Calculations on hexagonal TlHf$_{5}$ (P$\bar{6}$2m) with r²SCAN yield a magnetic moment per atom of 0.00 μB/atom.
Calculations on cubic TiCs$_{2}$I$_{6}$ with rev-vdW-DF2 yield a heat of formation of -1.17 eV/atom.
Calculations on monoclinic Zr$_{3}$Ni$_{5}$Te$_{6}$ (Cm) with r2SCAN+rVV10 yield a heat of formation of -0.70 eV/atom.
Calculations on rhombohedral IrTi$_{3}$H$_{4}$ (R32) with r²SCAN yield a magnetic moment per atom of 0.00 μB/atom.